When orthorhombic Sn3GeTe4 (space group Cmmm, No. 65) is calculated with GAM, the V/N is 34.7 Å³/atom. We ran rSCAN on tetragonal potassium hexaiodoplatinate(IV) (K2PtI6) (space group P4/mnc, No. 128) and found that its directionally averaged hole effective mass (harmonic mean) is 0.929 m₀. We ran DFT (PBEsol) on tetragonal TaCu8 (space group I4/mmm, No. 139) and found that its V/N is 12.2 Å³/atom. We ran hybrid DFT (HSE06) on Sc4Mn4PbSi3 (space group I4mm) (spins ferromagnetic) (remark: doubtful) and found that its V/N is 18.9 Å³/atom. When tetragonal Ta8Ge (space group I4/mmm, No. 139) is calculated with DFT (PBEsol), the DOS near E_F (about ±0.2 eV) is 0.905 states/eV per atom. We ran hybrid DFT (HSE06) on rhombohedral LiYTi2O6 (space group R3, No. 146) (+1% strain applied along the [11-20] axis) and found that its V/N is 10.9 Å³/atom. We ran hybrid DFT (HSE06) on orthorhombic Hg2Zn2STe3 (space group Pmmm, No. 47) (in the Hg2Sn2STe3 lattice) and found that its calculated E_g is 0.00 eV. When trigonal RuCo6Ag3 (space group P3m1, No. 156) is calculated with DFT (PBEsol), the net spin moment is 0.91 μB/atom. When tetragonal Sc2ZnSb4 (space group P-4m2, No. 115) (biaxially strained by -0.8% in the (001) plane) is calculated with DFT (PBEsol) (remark: doubtful), the E_strain is 1.059 meV/atom. When trigonal Al6As5Sb (space group P3m1, No. 156) is calculated with DFT (LDA), the enthalpy of formation is -0.40 eV/atom. When MgZn3Po4 (space group P-43m) is calculated with HISS, the calculated smallest valence-to-conduction band gap at the same k-point is 1.062 eV, the directionally averaged hole effective mass (harmonic mean) is 0.141 m₀, the modulus of rigidity (Hill average) is 18.08 GPa, the polycrystalline Young's modulus (Hill) is 47.28 GPa, the c11 is 56.73 GPa and the c12 is 33.18 GPa. We ran DFT (r2SCAN) on trigonal In3GaPAs3 (space group P3m1, No. 156) (biaxially strained by +1.5% in the (0001) plane) and found that its out-of-plane strain normal to (0001) is -0.704 %. We ran MACE-MPA-0 (machine-learned potential) on Eu2CuH6 (space group P-3m1) and found that its lowest ω_opt(Γ) (< 0 if imaginary) is 117.5 1/cm. We ran DFT (r2SCAN) on rhombohedral CuGeAsSe (space group R3m, No. 160) and found that its V/N is 21.8 Å³/atom. We ran PBEsol+D3 on tetragonal Au2GaAsSe4 (space group I-4, No. 82) and found that its calculated E_g is 0.44 eV. We ran OFR2 on Zr6RuSi2 (space group P-62m) and found that its DOS near E_F (about ±0.2 eV) is 1.086 states/eV per atom.